At the r2SCAN+rVV10 level, PdRu8Sb8Zn7 in Fm-3m shows an average volume per atom of 17.7 Å³ per atom.
According to PBEsol, BiSe2 in P-3m1 has an average volume per atom of 26.0 Å³ per atom.
At the r2SCAN level, N9Sc5Zn6 in R-3m shows an average volume per atom of 11.4 Å³ per atom.
According to r2SCAN+U, ordered W0.5Mo0.5O3 in P2/m has an average volume per atom of 13.8 Å³ per atom.
At the PBEsol level, B8Hf5PbSn in P3m1 shows an average volume per atom of 12.5 Å³ per atom.
At the r2SCAN+rVV10 level, Cs2Se3V in C2/m shows an average volume per atom of 36.5 Å³ per atom.
According to r2SCAN+rVV10, GaKSb4Se12Si2 in P-42c has an average volume per atom of 29.1 Å³ per atom.
At the r2SCAN+rVV10 level, Au2MgSiTe4 in I-42m shows an average volume per atom of 30.1 Å³ per atom.